First-principles data

the gas-phase dissociation SiH2(iBu) → SiH(iBu) + H
functional: r2SCAN-D4//ωB97X-D3(BJ)
remark: not checked against measurements
bond dissociation energy (BDE) at 0 K: 3.12 eV

CH3CH(CH3)OH* → CH3C(CH3)OH* + H* on EtCp-precovered Ru(0001) (1.9 EtCp/nm²), 1.59 nm² cell
functional: RPBE//rev-vdW-DF2
remark: the reactant is unbound in this method, so this means little
activation energy (Ea) relative to the adsorbed reactant state: 1.46 eV

the (401)[010] symmetric tilt grain boundary in rutile TiO2
functional: hybrid DFT (HSE06)
remark: not checked against measurements; may depend on the cell's size; a lower structure may exist; the boundary is a wide layer
grain boundary energy: 1.006 J/m²

cleavage of the Si–Si bond in the Si cluster model SiH2(OH)-Si(SiH3)3 by aqueous HF2⁻, 3 further explicit waters, etchant at 1 mol/L, associative path
functional: ωB97M-V/SMD//B3LYP-D4
remark: this method missed its lab check
G_rel of the product complex (25 °C, reference: infinitely separated reactants): -98.9 kJ mol⁻¹

clean TiN(100) surface, reaction [C4H12NSi]* + Mo(NMe2)4 → NMe2* + [C4H12NSi]Mo(NMe2)3* (Mo(NMe2)4 = tetrakis(dimethylamido)molybdenum) at a full inhibitor layer of bis(dimethylamino)dimethylsilane (bound by SiMe2(NMe2)2 → SiC4H12N* + C2H6N*; 1.1 per nm²), 1.78 nm² cell
functional: r2SCAN+rVV10
remark: not checked against measurements; a higher saddle may lie on the way; from a constrained structure, not a true saddle; its electronic state is in doubt
surface reaction barrier starting from the adsorbed state: 4.11 eV

lone ruthenium (Ru) atom on free-standing monolayer h-BN with a six-atom vacancy (one ring) singly H-terminated at each of 6 rim atoms
functional: rev-vdW-DF2 on r2SCAN+rVV10 geometries
remark: the same calculation in r2SCAN+rVV10 missed its lab check; the atom pulls one of the sheet's from its place
energy at the penetration transition state, referenced to the free atom: -1.82 eV
ΔETS for passing through the sheet (ref. adatom on pristine sheet): -0.66 eV

indium gallium zinc oxide (R3m), vanadium on the Zn site
functional: r2SCAN with HSE06 band edges
remark: less sure for a partly filled d or f shell; an unsure finite-size correction; the host's gap may be too narrow; this method missed its lab check
(2+/3+) defect level above the top of the valence band: 1.83 eV
(2+/3+) defect level below the bottom of the conduction band: 1.19 eV

LuRh (Pm-3m), r2SCAN structure
functional: r2SCAN + spin-orbit coupling + Boltzmann transport with a constant mean free path
remark: the same calculation in r2SCAN missed its lab check; the mean Hall coefficient's sign depends on the scattering that is assumed
ordinary Hall coefficient for ωcτ ≪ 1 at 295 K (RH < 0 for electrons): 0.332 ×10⁻¹⁰ m³/C

Al-doped Cu(100) (one substitutional dopant, site 5.4 Å below the surface)
functional: BEEF-vdW on rescaled rev-vdW-DF2 geometries
remark: the same calculation in rev-vdW-DF2 missed its lab check on pure metals
substitution energy of Al for Cu relative to bulk Al and bulk Cu: -0.69 eV

clean Ge(100) (p(2×2), buckled dimers), recoil ejection of Ge from the surface, kick 25° from the outward normal at a random open azimuth to the Ge atom, which has 3 Ge-Ge bonds to the surface and is outermost, 1.28 nm² cell at 0 K
functional: r2SCAN molecular dynamics
remark: this method missed its lab check on differences between elements' cohesive energies; from the kinematics of one elastic head-on hit from behind, so not a sputtering threshold
minimum He projectile energy E_min for the threshold recoil: 30.2 eV
minimum Ne projectile energy E_min for the threshold recoil: 8.80 eV
minimum Ar projectile energy E_min for the threshold recoil: 6.54 eV
minimum Kr projectile energy E_min for the threshold recoil: 6.02 eV
minimum Xe projectile energy E_min for the threshold recoil: 6.53 eV
minimum incident electron energy to transfer the threshold recoil energy: 170 keV

CH3C* → CH3* + C* on Al/Ni-terminated NiAl(110)
functional: r2SCAN+rVV10//rev-vdW-DF2
remark: not checked against measurements
reaction energy for separately adsorbed reactants and products: 0.48 eV

reaction Mo(N(CH3)2)* + H* → Mo* + HN(CH3)2* on Si-terminated hexagonal MoSi2(10-11)
functional: r2SCAN+rVV10//rev-vdW-DF2
remark: the same calculation in rev-vdW-DF2 missed its lab check; the saddle is only one stage's, and another may be higher; DFT didn't follow the whole path
activation energy relative to the separately adsorbed reactants: 2.03 eV

amorphous ternary oxide containing gallium and zinc in a mole ratio of 5 to 1, O atom (bonded to 3 Ga; 2.87 Å from the defect) at an O vacancy (charge 0; the missing O was bonded to 2 Ga and 2 Zn; nearest metals Ga at 1.5 Å, Ga at 1.7 Å, Zn at 2.5 Å, Zn at 2.6 Å and Ga at 3.3 Å)
functional: DFT (r2SCAN)
remark: not checked against measurements; a learned potential made the glass; with the core hole its sign may differ
initial-state O 1s core-level shift (CLS) from the mean O binding energy in the defect-free film: 0.35 eV
defect-induced initial-state shift in the O 1s binding energy of the same atom: 0.01 eV

low-cristobalite SiO2(101) with 4.9 single silanol groups per square nanometre, reaction Zr-O-H* + HfCl4 → Zr-O-HfCl3* + HCl (next cycle's ligand exchange; following O-H* + ZrCl4 → O-ZrCl3* + HCl and then O-ZrCl3* + H2O → O-ZrCl2(OH)* + HCl and then O-ZrCl2(OH)* + H2O → O-ZrCl(OH)2* + HCl and then O-ZrCl(OH)2* + H2O → O-Zr(OH)3* + HCl; the grafted Zr is bonded to one O and one OH of the surface), 1.63 nm² cell
functional: transition-state theory on HSE06-D3(BJ)//r2SCAN+rVV10
remark: r2SCAN+rVV10 missed its lab check on barriers; a lower path may exist; the products lie above the transition state
log10 k (s⁻¹) for barrier crossing from the adsorbed state, 100 °C: -3.2
log10 k (s⁻¹) for barrier crossing from the adsorbed state, 200 °C: 0.2
log10 k (s⁻¹) for barrier crossing from the adsorbed state, 300 °C: 2.4
log10 k (s⁻¹) for barrier crossing from the adsorbed state, 400 °C: 4.0

In-Ga-Zn oxide (amorphous, 4:1:1 metal atomic ratio), O atom (bonded to 3 In and 1 Zn; 3.10 Å from the defect) at interstitial H (charge -1; as H on metal; nearest metals In at 1.9 Å, In at 2.2 Å, In at 2.5 Å, In at 2.6 Å and Zn at 3.2 Å)
functional: DFT (r2SCAN)
remark: such values missed their lab check; a learned potential made the glass; usually not the lowest form at this charge; includes a lasting rearrangement of the glass; the sign means little, as η is near 1
C_Q(¹⁷O): 1.83 MHz
quadrupolar asymmetry parameter ηQ: 0.93

In-Ga-Zn oxide (amorphous, 2:1:2 metal atomic ratio), O atom (bonded to 2 Ga and 1 Zn; to 1 In and 2 Ga without the defect; 3.17 Å from the defect) at an O vacancy holding two H (charge 0; as two H on metals; the missing O was bonded to 2 In and 2 Zn; nearest metals In at 2.2 Å, In at 2.2 Å, Zn at 2.6 Å, Zn at 3.1 Å and In at 3.7 Å)
functional: DFT (r2SCAN)
remark: such values missed their lab check; a learned potential made the glass
C_Q(¹⁷O): 4.30 MHz
quadrupolar asymmetry parameter ηQ: 0.27